{"compound": "dipolar dissociation (DD) channel e⁻ + WH2F4 → H⁻ + [WHF4]⁺ + e⁻ (gas phase)", "method": "ωB97M-V//ωB97X-D3(BJ)", "remark": "not checked against measurements", "thermodynamic threshold (T = 0 K) [eV]": 10.30}
{"compound": "the gas-phase ion-pair formation e⁻ + P(vinyl) → P⁻ + C2H3⁺ + e⁻", "method": "r2SCAN-D4//ωB97X-D3(BJ)", "remark": "not checked against measurements", "thermodynamic threshold (T = 0 K) [eV]": 11.47}
{"compound": "the gas-phase dissociative ionization e⁻ + Si(OH)(OtBu) → Si(OtBu) + OH⁺ + 2 e⁻", "method": "r2SCAN-D4//ωB97X-D3(BJ)", "remark": "not checked against measurements", "thermodynamic threshold (T = 0 K) [eV]": 18.13}
{"compound": "gas-phase dissociative electron attachment e⁻ + SiPhF3 → SiF3 + Ph⁻", "method": "r2SCAN-D4//ωB97X-D3(BJ)", "remark": "not checked against measurements", "thermodynamic threshold (T = 0 K) [eV]": 3.50}